Calculated properties

When the (10-10) facet of intermetallic Pd3AgCu2 (P-3m1) (4.7 Å film) is calculated with HSE06 (remark: doubtful: it includes the strain energy of another functional's geometry), the surface energy is 1.42 J/m2.

We ran vdW-DF-cx on the (110) facet of intermetallic PdCu2Al (F-43m) (8.3 Å film) (remark: doubtful: it includes the strain energy of another functional's geometry) and found that its surface energy is 1.88 J/m2.

We ran HSE06 on the (001) facet of NiSb2 (nickel diantimonide) (Pa-3) (6.2 Å film) (remark: doubtful: it includes the strain energy of another functional's geometry) and found that its surface energy is 0.55 J/m2.

We ran r2SCAN on the (100) facet of HfTiB4 (hafnium titanium boride) (I-4m2) (9.5 Å film) and found that its surface energy is 3.76 J/m2.

When the (010) facet of LaY2RhPd2Sn3 (Amm2) (12.9 Å film) is calculated with r2SCAN, the surface energy is 1.27 J/m2.

We ran HISS on the (100) facet of Cd3Zn2Te5 (cadmium zinc telluride) (I-4m2) (8.9 Å film) (remark: doubtful: it includes the strain energy of another functional's geometry) and found that its surface energy is 0.28 J/m2.

We ran HSE06 on the (11-20) facet of SrPtWO6 (strontium platinum tungsten oxide) (P312) (5.2 Å film) (remark: doubtful: a missing or small moment may come from starting with too little spin, or none) and found that its surface energy is 0.87 J/m2.

We ran r2SCAN on the (001) surface of Ta2Al (I41/amd) (6.5 Å film) and found that its surface energy is 2.24 J/m2.